Simulation summary

* monoclinic La6Sb5Te [C2/m, No. 12]: r²SCAN+rVV10 electrons per atom (filled shells, La 5d) 2.0, electrons per atom (filled shells, La 4f) 0.2, band centre from the Fermi level (filled shells, La 4f) -1.80 eV, electrons per atom (filled shells, Sb 5s) 1.5, band centre from the Fermi level (filled shells, Sb 5s) -8.99 eV, electrons per atom (filled shells, Sb 5p) 3.8
* tetragonal TlHCl2 [I4/mcm, No. 140]: r²SCAN+rVV10 electrons per atom (filled shells, Tl 6s) 1.9, band centre from the valence band top (filled shells, Tl 6s) -3.20 eV, electrons per atom (filled shells, Tl 6p) 0.8, electrons per atom (filled shells, H 1s) 0.5, band centre from the valence band top (filled shells, H 1s) -5.91 eV, electrons per atom (filled shells, Cl 3p) 5.4
* cubic ScIrSb [F-43m, No. 216]: r2SCAN electrons per atom (filled shells, Sb 5p) 3.6, band centre from the Fermi level (filled shells, Sb 5p) -3.44 eV
* tetragonal Ca2NiIr4P3 [P-4m2, No. 115]: r2SCAN electrons per atom (filled shells, Ni 3d) 8.8, band centre from the Fermi level (filled shells, Ni 3d) -2.23 eV, electrons per atom (filled shells, Ir 5d) 8.1, band centre from the Fermi level (filled shells, Ir 5d) -3.52 eV, electrons per atom (filled shells, P 3p) 3.7, band centre from the Fermi level (filled shells, P 3p) -5.33 eV
* MnAl2(PO4)2(OH)2·8H2O [P-1]: r²SCAN+U electrons per atom (filled shells, Mn 3d) 5.2, band centre from the valence band top (filled shells, Mn 3d) -1.80 eV, electrons per atom (filled shells, Al 3p) 0.7, band centre from the valence band top (filled shells, Al 3p) -6.17 eV, electrons per atom (filled shells, H 1s) 0.4, band centre from the valence band top (filled shells, H 1s) -8.10 eV
* EuCuSeF [P4/nmm]: r2SCAN electrons per atom (filled shells, Se 4p) 4.8, band centre from the valence band top (filled shells, Se 4p) -4.92 eV, electrons per atom (filled shells, F 2p) 5.5, band centre from the valence band top (filled shells, F 2p) -7.50 eV
* CaMgPtIn [Amm2]: r2SCAN electrons per atom (filled shells, Pt 5d) 9.3, band centre from the Fermi level (filled shells, Pt 5d) -3.26 eV, electrons per atom (filled shells, In 5s) 1.5, band centre from the Fermi level (filled shells, In 5s) -5.61 eV, electrons per atom (filled shells, In 5p) 2.8, band centre from the Fermi level (filled shells, In 5p) -2.47 eV
* AgCrIrO6 [P-31c]: r2SCAN electrons per atom (filled shells, O 2p) 4.8, band centre from the Fermi level (filled shells, O 2p) -4.01 eV
* monoclinic Tl3La2BiTe6 [C2/m, No. 12]: r²SCAN+rVV10 electrons per atom (filled shells, Bi 6s) 2.0, band centre from the valence band top (filled shells, Bi 6s) -11.12 eV, electrons per atom (filled shells, Bi 6p) 2.5, electrons per atom (filled shells, Te 5s) 1.7, band centre from the valence band top (filled shells, Te 5s) -10.64 eV, electrons per atom (filled shells, Te 5p) 4.4
* rhombohedral TlIn2UI6 [R3, No. 146]: r²SCAN+U electrons per atom (filled shells, U 6d) 1.8, electrons per atom (filled shells, U 5f) 3.2, band centre from the valence band top (filled shells, U 5f) -0.18 eV, electrons per atom (filled shells, I 5p) 5.3, band centre from the valence band top (filled shells, I 5p) -2.49 eV
* Zr2Pt2Ge [P4/mbm]: r2SCAN electrons per atom (filled shells, Zr 4d) 2.9, band centre from the Fermi level (filled shells, Zr 4d) -3.15 eV, electrons per atom (filled shells, Pt 5d) 8.9, band centre from the Fermi level (filled shells, Pt 5d) -4.23 eV, electrons per atom (filled shells, Ge 4s) 1.5, band centre from the Fermi level (filled shells, Ge 4s) -8.78 eV
* monoclinic AgHg2RhF8 [P2/m, No. 10]: r²SCAN+rVV10 electrons per atom (filled shells, Ag 4d) 9.9, band centre from the valence band top (filled shells, Ag 4d) -0.94 eV, electrons per atom (filled shells, Hg 5d) 9.9, band centre from the valence band top (filled shells, Hg 5d) -5.48 eV, electrons per atom (filled shells, Rh 4d) 7.0, band centre from the valence band top (filled shells, Rh 4d) -2.12 eV
* Zr6CoAs2 [P-62m]: r2SCAN electrons per atom (filled shells, Zr 4d) 3.1, band centre from the Fermi level (filled shells, Zr 4d) -1.77 eV, electrons per atom (filled shells, Co 3d) 7.8, band centre from the Fermi level (filled shells, Co 3d) -2.01 eV, electrons per atom (filled shells, As 4s) 1.5, band centre from the Fermi level (filled shells, As 4s) -11.63 eV
* monoclinic Cs3LaF7 [Cm, No. 8]: r2SCAN electrons per atom (filled shells, F 2p) 5.6, band centre from the valence band top (filled shells, F 2p) -0.94 eV
* monoclinic HfVSi2O7 [C2, No. 5]: r²SCAN+U electrons per atom (filled shells, O 2p) 5.1, band centre from the valence band top (filled shells, O 2p) -5.51 eV
* Zr4Si3Sb5 [P-4m2]: r2SCAN electrons per atom (filled shells, Sb 5p) 3.4, band centre from the Fermi level (filled shells, Sb 5p) -2.95 eV
* monoclinic TaRh2Ir8 [C2/m, No. 12]: r2SCAN electrons per atom (filled shells, Ta 5d) 3.9, band centre from the Fermi level (filled shells, Ta 5d) -3.84 eV, electrons per atom (filled shells, Rh 4d) 8.2, band centre from the Fermi level (filled shells, Rh 4d) -3.19 eV, electrons per atom (filled shells, Ir 5d) 7.8, band centre from the Fermi level (filled shells, Ir 5d) -3.70 eV
* orthorhombic La3Mg4Pt4 [Immm, No. 71]: r2SCAN electrons per atom (filled shells, La 5d) 2.3, band centre from the Fermi level (filled shells, La 5d) -2.61 eV, electrons per atom (filled shells, La 4f) 0.2, band centre from the Fermi level (filled shells, La 4f) -2.18 eV, electrons per atom (filled shells, Pt 5d) 9.2, band centre from the Fermi level (filled shells, Pt 5d) -3.34 eV
* monoclinic RuPSe [P2_1/c, No. 14]: r2SCAN electrons per atom (filled shells, Ru 4d) 7.3, band centre from the valence band top (filled shells, Ru 4d) -2.75 eV, electrons per atom (filled shells, P 3p) 3.3, band centre from the valence band top (filled shells, P 3p) -3.79 eV, electrons per atom (filled shells, Se 4p) 4.1, band centre from the valence band top (filled shells, Se 4p) -4.64 eV
* DyCuCd [P-62m]: r2SCAN electrons per atom (filled shells, Dy 5d) 2.5, band centre from the Fermi level (filled shells, Dy 5d) -1.94 eV, electrons per atom (filled shells, Cu 3d) 9.7, band centre from the Fermi level (filled shells, Cu 3d) -3.19 eV, electrons per atom (filled shells, Cd 4d) 9.9, band centre from the Fermi level (filled shells, Cd 4d) -9.00 eV
* triclinic C8H8N6O3 [P-1, No. 2]: r²SCAN+rVV10 electrons per atom (filled shells, C 2p) 2.4, band centre from the valence band top (filled shells, C 2p) -5.62 eV, electrons per atom (filled shells, H 1s) 0.6, band centre from the valence band top (filled shells, H 1s) -6.49 eV, electrons per atom (filled shells, O 2p) 4.5, band centre from the valence band top (filled shells, O 2p) -3.17 eV
* MgAg5Zn6 [Immm]: r2SCAN electrons per atom (filled shells, Ag 4d) 9.9, band centre from the Fermi level (filled shells, Ag 4d) -5.49 eV, electrons per atom (filled shells, Zn 3d) 10, band centre from the Fermi level (filled shells, Zn 3d) -7.89 eV
* tetragonal Pd5SbSe2 [I4/mmm, No. 139]: r²SCAN+rVV10 electrons per atom (filled shells, Pd 4d) 9.2, band centre from the Fermi level (filled shells, Pd 4d) -3.29 eV, electrons per atom (filled shells, Sb 5s) 1.6, band centre from the Fermi level (filled shells, Sb 5s) -10.20 eV, electrons per atom (filled shells, Sb 5p) 3.1, band centre from the Fermi level (filled shells, Sb 5p) -5.11 eV
* tetragonal La3Ag2Al [P4/mmm, No. 123]: r2SCAN electrons per atom (filled shells, La 5d) 2.3, band centre from the Fermi level (filled shells, La 5d) -1.79 eV, electrons per atom (filled shells, La 4f) 0.1, band centre from the Fermi level (filled shells, La 4f) -1.36 eV, electrons per atom (filled shells, Ag 4d) 9.7, band centre from the Fermi level (filled shells, Ag 4d) -5.10 eV